Within DFT (r2SCAN), interstitial S diffusion in Pd (space group Fm-3m, cubic) (at the highest saddle for diffusion in three dimensions, S next to 4 Pd) (remark: run without spin, though r2SCAN would give the crystal moments) is found to have a vibrational energy ħω of S in the fixed host (lower of two modes across the path) of 59 meV and a vibrational energy ħω of S in the fixed host (higher of two modes across the path) of 59 meV.